| compound | symmetry | system | method | formation energy [eV] |
|---|---|---|---|---|
| β-KP2BiSe6 | - | neutral antisite Bi on the Se sublattice (Bi_Se) (site 5 of 6), 40-atom supercell, elemental reference states | DFT (r2SCAN) | 1.6 |
| AlPt6Sc | P4/mmm | neutral antisite Al on the Sc sublattice (Al_Sc), 32-atom supercell, elemental reference states | DFT (r2SCAN) | 1.7 |